Simulation summary

| Crystal | Symmetry | Case | Functional | Remark | Result |
|---|---|---|---|---|---|
| MgBe2P2 | #164 | - | PET-OMAD-S (machine-learned potential) | - | elastic tensor component C44 57.91 GPa; Poisson's ratio (Hill) 0.192; longitudinal sound velocity v_l (polycrystalline) 8.629 km s⁻¹; speed of sound (shear waves, polycrystal) 5.327 km s⁻¹; Θ_D (elastic) 724.2 K |
| Na2TaBiO6 | #146 | under an applied pressure of 8 GPa | PBEsol | without LO-TO splitting | ω_max(Γ) 852 1/cm |
| HfSnPt2Se8 | #10 | uniaxial strain ε = -1.2% along [100] | rVV10 | - | elastic strain energy 0.921 meV per atom; longitudinal stress in uniaxial tension (+) or compression (−) -0.998 GPa |
| NiNbP2 | #194 | - | HSE06 | without LO-TO splitting | ω_max(Γ) 374 1/cm |
| Ga4BAs3Sb2 | #160 | constrained to the Al4BAs3Sb2 lattice | SG4 | - | calculated band gap 0.00 eV |
| Rb2CsNbSe4 | #121 | - | AM05 | doubtful: it includes the strain energy of another functional's geometry | enthalpy of formation -1.03 eV/atom |
| CdHgZn2S4 | P-42m | - | HSE06 | without LO-TO splitting | ω_max(Γ) 304 1/cm |
| Sr2Fe2OS2H2 | #139 | constrained to the Sr2Fe2OS2F2 lattice | MACE-MPA-0 (machine-learned potential) | without LO-TO splitting | ω_max(Γ) 836 1/cm |